DFT results

With rSCAN, we obtain for a Te-for-Br substitution (site 3 of 3) in caesium tetrabromozincate (Cs₂ZnBr₄) in Pnma, No. 62 (1 in 16) (remark: doubtful: it includes the strain energy of another functional's geometry) a substitution energy of 2.6 eV.
With PET-OMat-S (machine-learned potential), we obtain for an Ag-for-Ni substitution in Fe₂CoNi₂ in I4/mmm, No. 139 (1 in 10) a substitution energy of 1.1 eV.
Calculations on a Cl-for-O substitution (next to 1 Ge and 2 Sn) in SnGeO₄ in P2/c, No. 13 (1 in 16) with DFT (r2SCAN) yield a substitution energy of 5.0 eV.
With DFT (r2SCAN), we obtain for N substituting for C (site 1 of 3) in Ge2Si3C3Sn2 in P3m1 (1 in 9) (remark: doubtful: it includes the strain energy of another functional's geometry) a substitution energy of -0.3 eV.
Calculations on a Mo-for-W substitution (site 2 of 2) in NbW₂ReS₈ in Pmm2, No. 25 (1 in 4) with rev-vdW-DF2 yield a substitution energy of -0.2 eV.
Calculations on As substituting for S (site 3 of 4) in NbW3S8 in Pmm2 (1 in 16) with MACE-MPA-0 (machine-learned potential) (remark: doubtful: it includes the strain energy of another functional's geometry) yield a substitution energy of 1.6 eV.
With PET-MAD-S 1.6 (machine-learned potential), we obtain for In substituting for Al in Sc3AlN4 in I4/mmm (1 in 4) a substitution energy of 2.5 eV.
With DFT-PBE, we obtain for a Si-for-In substitution in thortveitite-type indium digermanate (1 in 6) a substitution energy of -1.4 eV.
Calculations on a Zr-for-Sn substitution in SnOS in P2₁3, No. 198 (1 in 8) with DFT-PBE (remark: doubtful: it includes the strain energy of another functional's geometry) yield a substitution energy of -5.5 eV.
Calculations on a Hg-for-Ga substitution (site 3 of 3) in Ga₃AlN₃P in P3m1, No. 156 (1 in 12) with DFT (LDA) (remark: doubtful: it includes the strain energy of another functional's geometry) yield a substitution energy of 2.1 eV.
With MACE-MPA-0 (machine-learned potential), we obtain for an Al-for-Ge substitution in GeSi₇ in R3, No. 146 (1 in 4) a substitution energy of 0.2 eV.
Calculations on a Ge-for-Ga substitution (site 2 of 2) in In₂Ga₂SSe₃ in P3m1, No. 156 (1 in 8) with DFT (LDA) (remark: doubtful: it includes the strain energy of another functional's geometry) yield a substitution energy of 1.4 eV.
With PET-OMat-S (machine-learned potential), we obtain for a Ni-for-Sc substitution in B2 ScAl in Pm3̄m, No. 221 (1 in 16) a substitution energy of 0.6 eV.
Calculations on an As-for-Se substitution in W₄S₇Se in P3m1, No. 156 (1 in 4) with PBE+D3(BJ) yield a substitution energy of 1.6 eV.
With MACE-MPA-0 (machine-learned potential), we obtain for a Fe-for-Pt substitution in half-Heusler ScPtSb (1 in 8) a substitution energy of 2.5 eV.
Calculations on a Sr-for-Ba substitution (site 1 of 2) in Ba₃HfTi₂O₉ in Pmm2, No. 25 (1 in 6) with vdW-DF (remark: doubtful: it includes the strain energy of another functional's geometry) yield a substitution energy of 0.0 eV.
Calculations on N substituting for Se (site 4 of 4) in Hf2ZrS2Se4 in Cm (1 in 12) with r2SCAN+D3(BJ) yield a substitution energy of 0.9 eV.
Calculations on an Al-for-Sn substitution in cobalt distannide (CoSn₂) in I4/mcm, No. 140 (1 in 16) with DFT (r2SCAN) yield a substitution energy of -0.4 eV.
Calculations on Nb substituting for Ti in Ti2SeS in Imm2 (1 in 16) with DFT (r2SCAN) (remark: doubtful: it includes the strain energy of another functional's geometry) yield a substitution energy of 1.0 eV.
Calculations on Cd substituting for In in Sc2InN3 in P-3m1 (1 in 6) with SevenNet-l3i5 (machine-learned potential) yield a substitution energy of 0.8 eV.
Calculations on an As-for-Si substitution (next to 1 Co and 3 Ni) in Co₂NiSi₆ in P3̄m1, No. 164 (1 in 24) with SevenNet-0 (machine-learned potential) yield a substitution energy of 0.4 eV.
With vdW-DF-cx, we obtain for a Sb-for-Sn substitution (next to 4 S and 2 Te) in Sn₂S₃Te in Ima2, No. 46 (1 in 8) (remark: doubtful: it includes the strain energy of another functional's geometry) a substitution energy of 0.6 eV.
Calculations on Hg substituting for Cu (site 1 of 2) in Cu3AsSe4 in I-42m (1 in 12) with MACE-MPA-0 (machine-learned potential) yield a substitution energy of 0.3 eV.
Calculations on a Cu-for-Ni substitution in Hf₂PtNiGe₂ in P4̄m2, No. 115 (1 in 4) with DFT-PBE yield a substitution energy of 1.4 eV.